Calculated properties

compound, space group, case, functional, result
C2H3AgClN, "P21/m, #11", at p = 0.5 GPa, optB88-vdW, conduction-band effective mass 1.82 m_0
Li5PTe, "P4/mmm, #123", -, DFT (LDA), harmonic average of the effective mass of holes over crystal directions 0.456 m_0